* a shorted capacitor of tetragonal (P4mm) KNbO3 (001) between Ag(001) electrodes, 16 cation planes thick, ending in NbO2 below and KO above, fcc Ag strained to fit the film, abrupt single-domain model, polarized toward the top interface, at the interface that the polarization points away from: r2SCAN+rVV10 (remark: not checked against measurements) areal density of contacts from the film's O to the electrode's Ag 12.7 per nm², shortest length of contacts from the film's O to the electrode's Ag 2.45 Å, mean length of contacts from the film's O to the electrode's Ag 2.46 Å, areal density of contacts from the film's Nb to the electrode's Ag 25.4 per nm², shortest length of contacts from the film's Nb to the electrode's Ag 3.36 Å, mean length of contacts from the film's Nb to the electrode's Ag 3.36 Å
* gas-phase dissociative ionization e⁻ + HfBr(NMe2) → HfBr⁺ + NMe2 + 2 e⁻: B2GP-PLYP-D3(BJ)//ωB97X-D3(BJ) (remark: not checked against measurements; the spin-orbit correction may lower a closed shell slightly too much) thermochemical threshold energy at 0 K 11.16 eV
* bare, unpassivated (-111) surface of the monoclinic polymorph of HfO2, surface Hf atom (bonded to 6 O, and to N of the adsorbate; 1.2 Å below the adsorbate-free surface's top heavy atom) beside reacted SiMe3(NHSiMe3) (split into C3H9Si (on O) and C3H10NSi (on Hf)), coverage 0.76 per nm²: HSE06 ΔSCF on r2SCAN+rVV10 geometries (remark: its lab check passed, but had no case like this; other products may be lower; less sure for a transition metal in a compound) core-level Hf 4f7/2 binding-energy shift (relative to the substrate's own line) -0.33 eV
* bare Si(111), with adatoms and rest atoms (2×2), Hf atom (in Cl3Hf; bonded to 3 Cl, and to 2 Si of the surface) of reacted HfCl4 (split into Cl3Hf (on Si) and Cl (on Si)), coverage 0.65 per nm²: PBEsol ΔSCF on r2SCAN+rVV10 geometries (remark: not checked against measurements; the real surface's full reconstruction is left out; other products may be lower; less sure, as electrons probably drifted into a level that the hole pulls down; less sure for a transition metal in a compound) core-level Hf 4f7/2 binding-energy shift (relative to Hf bonded to 4 Cl in gaseous HfCl4) -3.19 eV
* β-Si3N4, selenium on the nitrogen site, on the 2c site with 3 Si neighbours at a mean 1.73 Å: r2SCAN with HSE06 band edges (remark: such peaks were too low in GaN; this method missed its lab check on levels) emission peak if radiative (hole capture at charge -1) 2.58 eV
* reaction Al(iPr-amd)I* → Al(iPr-amd)* + I* on Al-terminated θ-CuAl2(001), iPr-amd: N,N'-diisopropylacetamidinate: harmonic transition-state theory on optB88-vdW//rev-vdW-DF2 (remark: the same calculation in rev-vdW-DF2 missed its lab check on barriers) log10 of the forward rate constant in s⁻¹ (200 °C) 8.0, log10 of the forward rate constant in s⁻¹ (300 °C) 8.8, log10 of the forward rate constant in s⁻¹ (400 °C) 9.4, log10 of the backward rate constant in s⁻¹ (300 °C, per site at unit coverages) 11.6
* vacancy-compensated Sr-doped Pca2₁ Hf0.5Zr0.5O2, Sr on 3.12% of cation sites and vacancies on 1.56% of O sites, (001) film at +1% biaxial strain, one quasi-random Zr16Hf15SrO63 cell, single domain, axis 1 the long one and 3 along the polarization as counted from fluorite: r2SCAN+rVV10 clamped-ion piezoelectric constant e33 0.57 C/m², internal-strain part of the piezoelectric constant e33 -2.34 C/m², clamped-ion elastic constant C33 417 GPa
* bare InP(001)(2×4) mixed-dimer surface, reaction Si2H6(g) → SiH3* + SiH3* (dissociative adsorption; SiH3 goes to the P atom and SiH3 to the In atom) at the two atoms of one dimer (bare In and bare P), 2.77 nm² cell: r2SCAN+rVV10 zero-point correction to the activation barrier (from the adsorbed state) -0.06 eV, zero-point correction to the transition-state energy (relative to the separated reactants) -0.03 eV, zero-point correction to the adsorption energy before reaction 0.03 eV, zero-point correction to the reaction energy (from the separated reactants to the product) -0.02 eV
* gaseous Co(CO)2(NO)(NCMe), name: (acetonitrile)dicarbonyl(nitrosyl)cobalt: ωB97X-D3(BJ) N-Co-N angle 114 degrees
* TiO2 (amorphous), reaction Ti-O + NH3 → Ti-NH2 + H-O of one molecule with one Ti-O bond, at one 1.92 Å bond picked for a low transition state, with the attacked Ti bonded to 5 O, and the leaving O to 3 Ti at angles of 105° and 114° to the bond, in the product: r2SCAN+rVV10 (remark: a learned potential made the glass; other bonds change too; the attacked bond doesn't fully break) distance from the attacked Ti to the leaving O 2.06 Å, distance from the attacked Ti to the molecule's N 2.09 Å, distance from the molecule's N to the transferred H 2.45 Å, distance from the leaving O to the transferred H 1.02 Å
* amorphous In-Ga mixed oxide with a molar In-to-Ga ratio of 1:1, O atom (bonded to 2 In and 1 Ga; 3.63 Å from the defect) at an O vacancy holding one H (charge +1; as H on metal; the missing O was bonded to 2 In and 1 Ga; nearest metals Ga at 1.7 Å, In at 2.1 Å, In at 2.8 Å, Ga at 3.1 Å and Ga at 3.2 Å): LAK on r2SCAN geometries (remark: such values missed their lab check; a learned potential made the glass) quadrupole coupling C_Q of ¹⁷O 5.42 MHz
* non-crystalline SiO2 with 4.1 surface OH per nm², reaction O-H* + SiHMe(OEt)2 → O-SiHMe(OEt)* + EtOH (first ligand exchange), 1.45 nm² cell: HSE06-D3(BJ)//r2SCAN+rVV10 (remark: r2SCAN+rVV10 missed its lab check on barriers; one patch of a glass that a learned potential made) activation barrier (from the adsorbed state) 1.30 eV, transition-state energy (relative to the separated reactants) -0.08 eV, reverse barrier (from the adsorbed products) 1.27 eV
* Br–Pt pair (neutral atoms, isolated), lowest electronic state found, relative to the separate atoms: scalar-relativistic LDA (remark: not checked against measurements) interaction energy (0.8 Å apart) 574.2 eV, interaction energy (0.9 Å apart) 351.3 eV, interaction energy (1 Å apart) 216.2 eV
* the gas-phase dissociation ScMe2(OH) → ScMe(OH) + CH3: ωB97M-V//ωB97X-D3(BJ) (remark: not checked against measurements) bond dissociation energy at 0 K 2.97 eV
* Mo(111) (A2, bcc) with a thin melt-quenched Al2O3 cap, layer of 48 atoms per nm², mean of 2 samples, 155 Å² surface cell: r2SCAN + Boltzmann transport (remark: this method missed its lab check; a learned potential made the layer) diffuseness 1 - p of electron scattering (share of drift momentum lost, 0 if specular) 0.924, added resistivity times thickness per surface of a thick film 10.67 μΩ cm nm
* TiSi2 in Fddd, randomly distributed substitutional C on Si sites, 2.9 per 100 lattice sites, or 4% of the Si sites, atoms at rest, averaged over directions: PBEsol + Kubo-Greenwood (remark: not checked against measurements) residual resistivity 29.4 μΩ cm, residual resistivity per defect concentration 10 μΩ cm per % of sites
* gas-phase reaction Ag(hfac)(NH3) → Ag(hfac) + NH3, hfac: hexafluoroacetylacetonato: a collision-limit estimate on ωB97M(2)//PBE0-D3(BJ) (remark: not checked against measurements) log10 of an upper bound on the high-pressure rate constant in s⁻¹ (200 °C) 4.8, log10 of an upper bound on the high-pressure rate constant in s⁻¹ (300 °C) 6.9, log10 of an upper bound on the high-pressure rate constant in s⁻¹ (400 °C) 8.4
* amorphous In-Ga-Zn-O (In:Ga:Zn = 1:3:6), 84 O atoms, defect-free, quenched sample 1: r2SCAN meta-GGA (remark: not checked against measurements; a learned potential made the glass) standard deviation over atoms of the initial-state O 1s shift 0.37 eV, lowest initial-state O 1s binding-energy shift (relative to their mean) -1.21 eV, highest initial-state O 1s binding-energy shift (relative to their mean) 0.93 eV
* fifth transition state in the aqueous oxidation of the Ge-Ge bond of GeF3-GeH3 (a cluster model of germanium) by HO2⁻, 3 further explicit waters, etchant at 1 mol/L, multistep oxidation; at this point: Ge-O forms and Ge-O breaks: ωB97M-V/SMD//B3LYP-D4 (remark: the vibrations don't confirm a saddle) Ge-Ge Wiberg bond order (bond to the leaving group) 0.90, intrinsic atomic orbital charge on the central Ge 1.43 e, intrinsic atomic orbital charge on the leaving Ge 0.34 e, Ge-O Wiberg bond order (forming bond) 0.17
* amorphous InGaZnO4, O atom (bonded to 2 In, 1 Ga and 1 Zn; 3.69 Å from the defect) at an O vacancy (charge 0; the missing O was bonded to 1 In and 3 Ga; nearest metals Ga at 1.8 Å, Ga at 2.3 Å, Ga at 2.3 Å, In at 2.4 Å and Ga at 3.6 Å): LAK on r2SCAN geometries (remark: such values missed their lab check; a learned potential made the glass; it may ionize in a larger cell) quadrupole coupling C_Q of ¹⁷O 2.53 MHz
* the reaction Al(C2H5)2Cl* → Al(C2H5)2* + Cl* on Al/Ni-terminated NiAl(110): optB88-vdW//rev-vdW-DF2 (remark: this method puts whole depositions too far uphill) reaction energy (each species adsorbed separately) 0.26 eV
* interface between fcc Cu(111) and FeB-type TiSi(010), listed from the bottom up, matched at 12:2 surface cells, strained by up to 0.7%, close-packed rows parallel: LAK + Landauer transport (remark: the same calculation in r2SCAN missed its lab check on sharp joins of pure metals; an idealized interface) specific resistance 6.13 fΩ m², mean electron reflection probability (incident from the lower Cu) 89.7 %, mean electron reflection probability (incident from the upper TiSi) 52.0 %, Landauer conductance per area 0.1155 ×10¹⁵ S/m²
* a random zinc-blende Zn0.5Cd0.5Se alloy: r2SCAN meta-GGA mean Bader charge of Zn 0.84 e, mean Bader charge of Cd 0.81 e, mean Bader charge of Se -0.83 e
* single Pt atom adsorbed on clean AlN(10-10): DFT (PBEsol) (remark: the same calculation in r2SCAN+rVV10 missed its lab check on barriers) hopping diffusion barrier in the easiest direction 0.645 eV, hopping diffusion barrier in the second easiest direction 1.578 eV